1. CsNaZnO2 in C2/c: HSE06 hybrid DFT mean distance from the Cs site to its 10 nearest neighbours 3.201 Å